Task: estimate the DFT (PBEsol) result for the (110) surface of Mn2FeSn (F-43m) (6.3 Å film).
Answer: net spin moment 1.83 Bohr magnetons per atom